Computed values

Q: What does r²SCAN give for ScCrB4 [Pbam]?
A: The magnetic moment is 0.0 μ_B/atom.

Q: What does r2SCAN+rVV10 give for ordered Mg0.25Cd0.5Zn0.25Se [I-4, No. 82]?
A: The magnetic moment is 0.0 μ_B/atom.

Q: What does r²SCAN give for FeSm2BaS5 [I4/mcm, No. 140] (remark: 4f moments left out; the magnetic order is undecided)?
A: The magnetic moment is 0.4 μ_B/atom.

Q: What does r2SCAN+U give for FeCu7Y24O48 [P-1, No. 2] (remark: the magnetic order is undecided)?
A: The magnetic moment is 0.0 μ_B/atom.

Q: What does r²SCAN give for pyrochlore Ir2Y2O7?
A: The magnetic moment is 0.2 μ_B/atom.

Task: estimate the r²SCAN result for Fe5Co4 [I4/mmm].
Answer: magnetic moment 2.4 μ_B/atom

Task: estimate the r2SCAN+rVV10 result for SrAl2O4 [C2].
Answer: magnetic moment 0.0 μ_B/atom

Q: What does r2SCAN+U give for 2H-BaCoO3 [P63/mmc] (remark: the magnetic order is undecided)?
A: The magnetic moment is 0.2 μ_B/atom.

Task: estimate the r2SCANh result for ordered Ba0.875Sr0.125SnO2 [P1, No. 1].
Answer: magnetic moment 0.0 μ_B/atom

Task: estimate the r²SCAN result for V2Mn4Al3 [I4/mmm].
Answer: magnetic moment 0.0 μ_B/atom

Q: What does HSE06+D3 give for ZrSe3 [P21/m]?
A: The magnetic moment is 0.0 μ_B/atom.

Q: What does r²SCAN give for InRhMg3 [Cmcm, No. 63]?
A: The magnetic moment is 0.0 μ_B/atom.

Task: estimate the r2SCAN+rVV10 result for MgHg2ZnSe4 [I-4].
Answer: magnetic moment 0.0 μ_B/atom

Task: estimate the r2SCAN+rVV10 result for Pd3Te4 [R-3m, No. 166].
Answer: magnetic moment 0.0 μ_B/atom

Task: estimate the r²SCAN result for Nb2CCl2 [P-3m1].
Answer: magnetic moment 0.0 μ_B/atom

Q: What does r2SCANh give for PbMg8Hg3S12 [P1]?
A: The magnetic moment is 0.0 μ_B/atom.

Q: What does r2SCAN+rVV10 give for ordered Sr0.5Ca0.5CO3 [Pmc2_1, No. 26]?
A: The magnetic moment is 0.0 μ_B/atom.

Task: estimate the r²SCAN result for Co9Si4B2 [I-42m, No. 121].
Answer: magnetic moment 0.4 μ_B/atom

Q: What does r²SCAN give for Mo7Sb8Se14 [P3]?
A: The magnetic moment is 0.0 μ_B/atom.

Q: What does r²SCAN give for Y36WMo5O72 [P-1]?
A: The magnetic moment is 0.0 μ_B/atom.

Q: What does HSE06 give for brownmillerite GaScSr2O5?
A: The magnetic moment is 0.0 μ_B/atom.

Q: What does r²SCAN give for W15MoB16 [C2]?
A: The magnetic moment is 0.0 μ_B/atom.

Task: estimate the r2SCAN+rVV10 result for Bi16Al31MoSb16 [C2, No. 5].
Answer: magnetic moment 0.0 μ_B/atom

Q: What does r2SCAN+U give for spinel Co2GeO4?
A: The magnetic moment is 0.0 μ_B/atom.